First-principles data

Formula	Symmetry	System	Theory	me* [m0]
BeZnSTe	Cm, #8	-1.6% biaxial strain in the (001) plane	r2SCAN	0.38
BiMnS3	C2/m, #12	+1.5% biaxial strain in the (010) plane	LDA	0.52